First-principles data

| crystal | space group | system | functional | remark | axial ⁹¹Zr hyperfine coupling b (A∥ = a + 2b) [MHz] |
|---|---|---|---|---|---|
| HfZrO₄ | Pc | complex of W substituting for Hf and a Zr vacancy defect, polar orthorhombic phase, Hf and Zr in alternate (001) planes, charge -3, spin 1/2, about C1 symmetry, nucleus: Zr with 7 O at 2.04 to 2.25 Å, 3.47 Å from the atom with the most spin | PBEsol on HSE06 geometries | hardly checked against measurements for such a metal; the isotropic part lacks core polarization | -0.67 |
| m-ZrO₂ | - | Ca substituting for Zr, charge -1, spin 1/2, about C1 symmetry, nucleus: Zr with 7 O at 2.05 to 2.24 Å, 2.22 Å from the atom with the most spin | DD-PBE0 on HSE06 geometries | this charge is never the stable one; the isotropic part lacks core polarization | 0.51 |